O_i near the amorphous SiO$_{2}$/amorphous InGaZnO$_{4}$ interface, model 2, inside the amorphous SiO$_{2}$ film, 1.1 Å off interface 2, +1 state bonded to 1 indium and 1 oxygen, -2 state bonded to 3 indium; r²SCAN (remark: one site in one model; shallow levels aren't counted; includes a wider rearrangement of the stack; the defect moves or rebonds away from this site; its depth differs with its charge); stable charge state q at E$_{F}$ = E$_{V}$ (amorphous InGaZnO$_{4}$) 1 e; charge state of lowest formation energy at the conduction band minimum of amorphous InGaZnO$_{4}$ -2 e
C_O with added H near the a-Al$_{2}$O$_{3}$/a-InGaZnO$_{4}$ interface, 1.2 Å from interface 1 on the amorphous InGaZnO$_{4}$ side; r²SCAN (remark: one site in one model; shallow levels aren't counted; the passivant doesn't stay bonded at the defect; includes a wider rearrangement of the stack; its depth differs with its charge); stable charge state q at E$_{F}$ = E$_{V}$ (amorphous InGaZnO$_{4}$) 7 e; charge state of lowest formation energy at the conduction band minimum of amorphous InGaZnO$_{4}$ 5 e